Simulation summary

Formula; Case; Method; Remark; Solution energy (taking up rutile TiO2 and giving off rutile SnO2) [eV per Ti]; Absolute change on doping in the vacuum-level difference between the two faces [eV]
free-standing (110)-cut membrane of rutile-structured SnO2 (P42/mnm) comprising 6 cationic layers; 2×1, bare, 1 Ti for Sn per cell (43 Å²), dopants in the middle layers of the film; r²SCAN on r²SCAN+rVV10 geometries; not checked against measurements; 0.323; 0.11